DFT results

## rock-salt ytterbium monotelluride
rev-vdW-DF2 results
ΔH$_f$: -1.6 eV per atom

## L21 Fe$_2$MnSi, using the r²SCAN-relaxed structure
RPA results
remark: from α-Mn
ΔH$_f$: -0.2 eV per atom